r2SCAN meta-GGA predicts that Pd incorporated on the Zr sublattice in zircon-type ZrSiO₄ (remark: this charge state isn't settled) has a Bader charge on Pd for defect charge state q = +2 of 1.62 e and a Bader charge on Pd for defect charge state q = +1 of 1.61 e.

r²SCAN+rVV10 predicts that the band of the umbrella of CH3 bonded to C (mixed with the wag of CH2 bonded to C and N; 2 modes per cell) at the reacting site before the step O-H* + (O)2Hf(NEtMe)2* → (O)3Hf(NEtMe)* + HNEtMe (earlier: Hf(NEtMe)4 binds at O-H and loses NEtMe as HNEtMe, then the grafted group loses NEtMe as HNEtMe to another O-H) on a-SiO₂ with 4.1 surface OH sites per nm² (simulation cell of 1.5 nm²) (remark: one small patch, and a learned potential made the glass) has a contribution of the assigned motion to the band of 74 %.

ωB97X-D3(BJ) gives the transition state of the gas-phase insertion MoO2Br2 + SiHCl → MoO2(SiHBrCl)Br (singlet path, step 2 of 2) an absolute frequency of the imaginary mode of 27 1/cm and a total Hirshfeld charge of the reactant 1 fragment of -0.10 e.

harmonic transition-state theory on r²SCAN+rVV10//rev-vdW-DF2 predicts that the reaction MoH2(EtCp)2* → MoH2(EtCp)* + (EtCp)* on Mo(110) precovered with 9.1 CO per nm² (A = 1.75 nm²) (remark: the same calculation in rev-vdW-DF2 missed its lab check on clean surfaces' barriers; the barrier may be far too high, as the path may not begin at the reactant's lowest pose; the barrier may be far too high, as the top wasn't joined to the reactant; no saddle, as the path falls straight to the products; may be too fast, as any rise to the separated fragments isn't counted) has a base-10 logarithm of the reaction probability per incident gas molecule at 300 °C, if not blocked by the layer of 0.0.

r²SCAN+rVV10 gives the reaction Si-C + H2S → Si-SH + H-C of one molecule with one Si-C bond in OSG (SiCOH) with a Si-CH₂-Si to Si-O-Si ratio of 1:3 (Si₃₂C₁₆O₄₈H₃₂ cell) (saddle-point configuration for a single 1.87 Å bond chosen for a low saddle-point energy, nearest neighbours 2 O and 2 C for the attacked Si, 2 H and 2 Si for the leaving C, angles to the bond at the latter 109°, 110° and 111°) (remark: the glass is a bond-switching model) an imaginary wavenumber ν̃‡ with the spectator glass atoms fixed of 312 1/cm, a Si···C separation of the attacked centre and the leaving atom of 2.28 Å, a distance between the attacked Si and the S of the molecule of 2.59 Å, an internuclear distance r from the transferred H to the S of the attacking molecule of 1.98 Å and a distance between the leaving C and the transferred H of 1.20 Å.

RPBE on r²SCAN geometries gives Ta incorporated on the W sublattice in cubic WN (tungsten mononitride) (space group Pm3̄m) (Δμi ≤ 0 and vacancy E_f ≥ 0 as the only bounds on the rich limits, no limits from other compounds) (remark: not checked against measurements) a heat of solution of bulk tantalum at the W-rich limit of -0.98 eV and a heat of solution of bulk tantalum at the N-rich limit of -1.45 eV.

r²SCAN+rVV10 predicts that one He atom in amorphous Y₂Si₂O₇ network (at rest in the lowest-energy site of one cell, centered 2.56 Å from the nearest atom of the pristine glass, shortest contact He–O 2.60 Å) (remark: a learned potential made the glass) has a net atomic charge on He (Bader) of -0.02 e, a max. glass-atom displacement of 0.04 Å and a deformation energy of the glass of 0.01 eV.

a mean-field microkinetic model on rev-vdW-DF2 (worse than guessing on published processes) predicts that thermal ALD of Ir on Ir(211) using sequential pulses of CpIr(cod), O₂ and H₂ (doses: 10 Pa for 2 s then 100 Pa for 10 s then 100 Pa for 10 s, with 5 s purges, cod: 1,5-cyclooctadiene) (remark: this model missed its lab check; every site acts as a step edge in the model; the precursor already loosens a ligand as it lands; the model has no sink for the precursor's carbon, so any that stays limits growth; rests on which adsorbates are assumed to crowd each other; the precursor may go on decomposing, so the real window may end far lower; the film may be impure; by-products leave only because the model's crowding weakens their binding; the window has gaps; near this end, the cycles swing, perhaps falsely, and their mean is taken) has an ALD window lower temperature limit, 50–400 °C scan of 125 °C.

DD-PBE0 on HSE06 geometries gives S on O's site in α-Al2O3 (space group R-3c) (charge +1, spin 1/2, about C2 symmetry, nucleus: O with 4 Al at 1.87 to 2.07 Å, 2.69 Å from the atom with the most spin, mean of 2 alike) (remark: this charge is never the stable one) an a_iso(¹⁷O) of -27.7 MHz, an anisotropic ¹⁷O hyperfine coupling constant b (A∥ = a + 2b) of -13.6 MHz, a ¹⁷O quadrupole coupling constant of 2.16 MHz and a N↑ − N↓ in the atom's Voronoi cell of 0.081 electrons.

HSE06 hybrid DFT gives C on O's site with added H near the interface of amorphous HfO2 on amorphous In3GaZn2O8 (2.5 Å into the amorphous In3GaZn2O8 from interface 1) (remark: one site in one model; includes a wider rearrangement of the stack; its depth differs with its charge; not checked against measurements) an energy required to remove the H atom to a free neutral atom at fixed defect charge +2 of 1.78 eV.

r2SCAN meta-GGA gives a near-interface Si dangling bond backed by three Si, Al₂O₃ on Si(001) (0.5 Å into the Si from interface 2, the lower (001) face of Si against Al2O3, total charge 0, reaction: among the atoms of Si• + HCl, a step that breaks O-H) (remark: one path at one site in one model; the path dips below its end; not checked against measurements) a formation energy of the final state from the neutral dangling bond and gas-phase HCl of 0.28 eV.

DD-RSH-CAM gives Li incorporated on the In sublattice in tetragonal InAlP₂ (space group P4̄m2) (remark: may be too deep) a (0/-1) defect level above the top of the valence band of 0.38 eV, a (0/-1) defect level below the bottom of the conduction band of 2.00 eV, a (-1/-2) defect level above the top of the valence band of 0.70 eV and a (-1/-2) defect level below the bottom of the conduction band of 1.67 eV.

ωB97M-V/SMD//B3LYP-D4 with no outer waters predicts that the aqueous conversion of [Ce(C3H5O3)(H2O)7]²⁺ (tricapped trigonal prismatic, doublet, ligand bound by 1 alcohol OH and 1 carboxyl O, protonated at coordinated alcohol O) to [Ce(C3H5O3)(H2O)8]²⁺ (capped square antiprismatic, doublet, ligand bound by 1 carboxyl O, protonated at alcohol O) (balanced by liquid water; ligand, in any protonation state: L-lactate) (remark: not checked against measurements) has a standard-state Gibbs free energy change (25 °C) of 9.2 kJ mol⁻¹.

PBE0-D3(BJ)//ωB97X-D3(BJ) predicts that the homogeneous gas reaction in which MoO₂I₂ and BCl₃ swap ligands to yield MoO₂ClI and BCl₂I (remark: not checked against measurements; a lower saddle may exist) has an enthalpy change at 298 K from the separated reactants to the singlet activated complex of step 1 of 2 of 33.4 kJ mol⁻¹.

r2SCAN meta-GGA gives an O atom (of a hydroxyl; neighbours Ga at 1.88 Å (which has 4 O), Ga at 1.91 Å (5 O); H at 0.984 Å; 0.98 Å from the defect) at interstitial H (charge +1; as a hydroxyl; nearest metals Ga at 2.6 Å, Ga at 2.6 Å, Ga at 2.7 Å, Ga at 3.1 Å and In at 3.3 Å) in a-In-Ga-O (cation ratio In:Ga = 1:2) (remark: not checked against measurements; a learned potential made the glass; includes a lasting rearrangement of the glass; without the cell's charged background, about 0.2 eV higher per unit of positive charge; with the core hole its sign may differ) an initial-state O 1s core-level shift (CLS) from the mean O binding energy in the defect-free film of 0.79 eV and an initial-state contribution to the O 1s binding energy shift, referenced to the same atom with no defect present of 0.75 eV.

HISS predicts that a Si dangling bond (backed by three N) with added SH near the interface of Si3N4 on the polar faces of GaN (1.0 Å into the amorphous Si3N4 from interface 2, the N face, (000-1), of GaN against Si3N4) (remark: one site in one model; a lower structure may be missing; the passivant also bonds to other atoms; the passivant doesn't stay bonded at the defect; the defect moves or rebonds away from this site; a nearby site is lower; a lower state of another sort isn't counted; the same calculation in HSE06 missed its lab check) has an Et − Ev (+2/0), GaN of 2.70 eV.

ωB97M-V/SMD//B3LYP-D4 gives aqueous Si-O scission with H₂SO₄ as the etching species (Si(OSiH₃)₂F-OSiH₃ cluster for SiO₂) (3 extra explicit H2O, [preassociated etchant] = 1 M, associative mechanism) (remark: this method missed its lab check) an electronic energy ΔE of intermediate 2 (adduct) referenced to the free reactants of 7.9 kJ mol⁻¹.

DFT (PBEsol) predicts that an SnS-type monolayer of SnGeSSe (Ge and S above, Sn and Se below) (uniform polarization reversal at fixed lattice) (remark: not checked against measurements) has a switching barrier Eb of 145.08 meV per 4-atom cell.

DD-PBE0 on HSE06 geometries gives Be on B's site next to C on B's site in h-BN (space group P63/mmc) (at the measured lattice, charge -1, spin 1/2, about Cs symmetry, nucleus: B with 3 N at 1.41 to 1.48 Å, 2.47 Å from the atom with the most spin) an isotropic ¹¹B hyperfine coupling constant of 5.64 MHz, a dipolar hyperfine coupling T of ¹¹B (A∥ = a_iso + 2T) of 5.48 MHz, an e²qQ/h for ¹¹B of 3.14 MHz and a N↑ − N↓ in the atom's Voronoi cell of 0.082 electrons.

PBEsol on rescaled r²SCAN geometries predicts that a freestanding 0.67-nm-thick (100)-oriented thin film of cubic TaC (tantalum monocarbide) (space group Fm3̄m) (3-atomic-layer film with current flowing along [011] at 300 K) (remark: not checked against measurements) has a G_ball/W (ΔEF = -0.2 eV) of 7.83 G₀/nm, a G_ball/W (ΔEF = -0.1 eV) of 8.30 G₀/nm, a G_ball/W (ΔEF = +0.1 eV) of 8.86 G₀/nm and a G_ball/W (ΔEF = +0.2 eV) of 9.07 G₀/nm.

DFT (PBEsol) predicts that S on the Mo site at the coincidence interface between tetragonal MoSi₂(110) and N-terminated TaN(0001) in the WC structure (area per solute 0.71 nm², supercell with 4:9 surface cells, rotation angle 0.1°, in-plane strains in TaN of 2.8% and 2.5%) (remark: the same calculation in r2SCAN missed its lab check; an idealized interface, with no sites tried inside the TaN; the fracture surfaces are metastable) has a ΔW_sep per solute atom (Rice-Wang), solute on the TaN fracture surface, negative for embrittlement of -2.85 eV.

r²SCAN+rVV10//rev-vdW-DF2 predicts that adsorbed cyclo-CH(CH₃)CH₂CH₂CH₂CH₂ on the Si-terminated (210) surface of HfSi (indexed with b < c < a) (remark: the same calculation in rev-vdW-DF2 missed its lab check on binding energies) has a G_ads (harmonic), 10 Pa, 200 °C of 0.55 eV, a G_ads (harmonic), 10 Pa, 300 °C of 0.81 eV and a G_ads (harmonic), 10 Pa, 400 °C of 1.06 eV.

HSE06 on r²SCAN geometries predicts that an O atom (neighbours Ga at 1.88 Å (which has 4 O), Ga at 1.93 Å (4 O), Ga at 1.94 Å (5 O); 2.36 Å from the defect) at an O vacancy (charge 0; the missing O was bonded to 3 Ga; nearest metals Ga at 1.5 Å, Ga at 1.6 Å, Ga at 2.1 Å, Ga at 3.2 Å and Ga at 3.4 Å) in amorphous form of Ga₂O₃ (remark: such values missed their lab check; a learned potential made the glass) has a C_Q (e²qQ/h) of ¹⁷O of 5.20 MHz and a quadrupolar asymmetry parameter ηQ of 0.21.

r²SCAN+rVV10//rev-vdW-DF2 gives *HfH(NH)Cl → *HfH(NH) + *Cl on the Hf/N-terminated HfN(100) facet (remark: this method puts whole depositions too far uphill) a ΔEr (each adsorbed species calculated separately) of 0.48 eV.

rev-vdW-DF2 gives the band of the Si-H stretch of SiH bonded to three Si (2 modes per cell) at the reacting site after the step SiHCl3(g) → SiHCl2* + Cl* (at two bonded surface atoms (bare Ge and bare Ge)) on otherwise hydrogen-terminated Si(110) surface (simulation cell of 1.3 nm²) (remark: the product may have lower forms) a harmonic freq. (intensity-weighted avg.) of 2111 1/cm.

rev-vdW-DF2 predicts that SiH3CH3 adsorbed on Si-terminated IrSi(011) (axes b < a < c) precovered with 7.6 Si per nm² (1.57 nm² cell) has a d_C–H of the adsorbed species of 1.10 Å, a d_C–Si of the adsorbed species of 1.88 Å and a maximum Si-H bond length within the adsorbate of 1.51 Å.

rev-vdW-DF2 predicts that Bi_3 on ML 1T-SnS₂ (lowest-lying isomer found, unreacted with the support) (remark: the same calculation in r2SCAN+rVV10 missed its lab check) has a mean adsorption energy per atom relative to free atoms (positive = exothermic) of 2.26 eV.

rev-vdW-DF2 predicts that AlI₃(ad) → AlI₂(ad) + I(ad) on Al/Ir-terminated IrAl(110) precovered with 9.8 × 10¹⁴ F atoms/cm² (A = 1.02 nm²) (remark: the layer has a lower arrangement that the search missed; the barrier may be too high, as the path starts above the reactants' lowest state; the saddle has no imaginary mode on a rigid slab; the surface itself rearranges; the layer rearranges into a higher form than its reference, and a lower one may exist; the search may have missed a lower arrangement of the layer; may include a further rebuilding of the surface) has a transition-state Al–I bond length for the bond being broken of 3.21 Å, a transition-state net Bader charge of the adsorbate of 1.25 e and a zero-point energy correction to the forward activation energy of 0.01 eV.

PBEsol on rescaled r²SCAN geometries predicts that one Cl atom captured by the Al monovacancy in hexagonal Ti₂AlN (space group P6₃/mmc) (Cl coordinated by 3 Ti) (remark: not checked against measurements) has a vacancy trapping energy of interstitial chlorine neglecting zero-point energy (positive when trapping is favorable) of 3.74 eV and a zero-point-corrected vacancy binding energy E_bind of interstitial Cl (ZPE from r2SCAN, positive when binding is favorable) of 3.76 eV.

r2SCAN meta-GGA predicts that a Zn atom (bonded to 5 O; to 4 O without the defect; 2.53 Å from the defect) at interstitial H (charge -1; as a hydroxyl; nearest metals Zn at 2.5 Å, In at 2.6 Å, In at 2.6 Å, In at 2.7 Å and In at 3.1 Å) in a-In-Zn-O (cation ratio In:Zn = 5:1) (remark: such values missed their lab check; a learned potential made the glass; it may ionize in a larger cell; metals trap two of the electrons, and in HSE06 such forms are almost never as stable as charge +1; includes a lasting rearrangement of the glass) has a ⁶⁷Zn C_Q of 8.1 MHz and a quadrupolar asymmetry parameter ηQ of 0.81.

HSE06 hybrid DFT gives a regular Hf–O bond near the HfO₂/Si(001) interface (1.7 Å into the amorphous HfO2 from interface 1, the upper (001) face of Si against HfO2, total charge 0, reaction: among the atoms of Hf-O + H2O, a step that breaks Si-O, Hf-O and O-H and forms Si-O, Si-O and O-H) (remark: one path at one site in one model; not checked against measurements) a reaction energy of 1.42 eV.

a mean-field microkinetic model on optB88-vdW//rev-vdW-DF2 (worse than guessing on published processes) predicts that thermal ALD of Mo2N on Mo/N-terminated β-Mo2N(001) from Mo(CO)6, then NH3 (doses: 10 Pa for 2 s then 100 Pa for 10 s, with 5 s purges) (remark: this model missed its lab check; the model lacks some of a nitride's states, so a lack of growth may be false; growth from the precursor alone may be false; the model has no sink for the precursor's carbon, so any that stays limits growth; saturation is unsure, as dense layers rebuild the surface; unlimited, CVD-like growth from an endless supply of gas, off the film's composition, with solid C favoured; the amount may depend on the film's assumed reach; the precursor alone deposits more if its residues can form a compound) has a net growth per cycle (GPC) of Mo at 300 °C of 650 atoms/nm² and a net growth per cycle (GPC) of N at 300 °C of 650 atoms/nm².